Simulation summary

aqueous conversion of [Y(C2H7O7P2)(H2O)6]²⁺ (square antiprismatic, singlet, ligand bound by 2 phosphoryl O, protonated at alcohol O and phosphoryl O ×3) to [Y(C2H7O7P2)(H2O)7]²⁺ (dodecahedral, singlet, ligand bound by 1 phosphoryl O, protonated at alcohol O and phosphoryl O ×3), balanced by liquid water; ligand, in any protonation state: 1-hydroxyethane-1,1-diphosphonate; r²SCAN-D4/SMD//B3LYP-D4 with no outer waters (remark: not checked against measurements); ΔG⦵ at 25 °C: 2.0 kJ/mol